With BLYP, we obtain for TiS (R-3m) (remark: doubtful: it includes the strain energy of another functional's geometry) a formation energy from the elements of -1.22 eV per atom. In the lab, TiS (hexagonal, P63/mmc) shows a formation enthalpy of -269 kJ/mol (298 K). With PET-OMAD-S (machine-learned potential), we obtain for an isolated sheet of MoS2 (remark: without LO-TO splitting) an ω_max(Γ) of 461 cm-1. Calculations on Ge5S4Se (Immm) with PET-MAD-S 1.6 (machine-learned potential) yield a V/N of 20.4 Å3/atom. Calculations on hexagonal Rb4CuPBr3 (P-6m2) (under 0.5 GPa) with RPBE yield a V/N of 41.7 Å3/atom. With PBE, we obtain for rhombohedral BaSrO2 (R-3m) (remark: doubtful) a hole eff. mass (directional harmonic avg.) of 1.102 m₀. Calculations on rhombohedral InGa4N5 (R3m) ((0001) biaxial strain, ε = -1.5%) with LDA yield a V/N of 11.6 Å3/atom. Calculations on CSi7 (Pm) with PET-OMAD-S (machine-learned potential) yield a V/N of 17.2 Å3/atom. Calculations on trigonal Mg3Cd3SeTe5 (P3m1) ((10-10) biaxial strain, ε = +2.4%) with PBE0@PBE yield a calculated lowest direct band-gap energy E_dir of 1.911 eV.